Simulation summary

In3Se2S2 (space group C2/m), (110) surface plane, t_film = 3.7 Å by r2SCAN+rVV10 → calculated energy gap 0.0 eV
MgPSe3 (space group R-3), freestanding sheet, number of layers: 3 by HSE06+D3 → calculated energy gap 3.1 eV
Mg2Sc2Pt3 (space group R-3m) by HSE06 → calculated energy gap 0.0 eV
SrNi2Ge (space group R-3m), (10-10) surface plane, t_film = 9.4 Å by HISS → calculated energy gap 0.0 eV
Na2CdSnS4 (space group I-4), (100) surface plane, t_film = 12.9 Å by HSE06 → calculated energy gap 3.0 eV
Ag4C4N4Te3S (space group Pm) by PBEsol → calculated energy gap 1.5 eV
Ca8Mg2Rh (space group C2/m), (001) surface plane, t_film = 20.1 Å by HSE06 → calculated energy gap 0.0 eV
Ga5Ge (space group Cmmm), (010) surface plane, t_film = 11.9 Å by vdW-DF3-opt2 → calculated energy gap 0.0 eV
TaNb2Co9 (space group R-3m), (0001) surface plane, t_film = 12.3 Å by HSE06 → calculated energy gap 0.0 eV
Hg2Zn2S3Se (space group Cm) by TPSSh → calculated energy gap 1.2 eV
Y5Cu4Al (space group P4/mmm), (101) surface plane, t_film = 10.1 Å by HSE06 → calculated energy gap 0.0 eV
InGaPAs (space group Pmm2), (010) surface plane, t_film = 10.2 Å by HISS → calculated energy gap 1.5 eV